Simulation summary

PbS (100) (Fm-3m)/WSe2 (0001) (P6_3/mmc); r²SCAN+rVV10; W_sep: 0.414 J m⁻²; shortest interfacial contact distance: 3.57 Å; interfacial dipole: -0.0722 eV